Crystal	Symmetry	Theory	Calculated band-gap energy [eV]
C2H9B3Cl2N4	P-1, No. 2	HSE06	5.42
Rb2GeOTeSe	C2/m, No. 12	r2SCAN+rVV10	2.27
BaBi15Ti12O48	P1, No. 1	HSE06	0.82
Zn4SeS3	P-43m	GW (G0W0 from r2SCAN)	3.35